Formula  Symmetry  Case  Theory  EA [eV]
BaCaCdPAs  Cmc21, No. 36  (110) face, 12.7 Å film  HSE06  1.81